Simulation summary

We ran PET-OMat-S (machine-learned potential) on GaB4P4Sb (I-4) and found that its elastic constant C44 is 116.3 GPa, its Poisson's ratio (Hill average) is 0.181, its Vickers hardness (empirical estimate) is 14.96 GPa, its longitudinal speed of sound in a polycrystal is 7.856 km/s, its transverse speed of sound in a polycrystal is 4.904 km/s and its elastic Debye temperature is 660.3 K.

We ran HSE06 on ZnTiIrGa (F-43m, No. 216) (fixed MgTiIrGa cell) and found that its theoretical band gap is 0.64 eV.